DFT results

Q: What does DFT (r2SCAN) give for Ag2AsCd2O8P (Amm2, No. 38) (remark: doubtful: it includes the strain energy of another functional's geometry)?
A: The E_mix (ref. CdAgPO4 and CdAgAsO4, both Cmcm) is 5.029 meV/atom.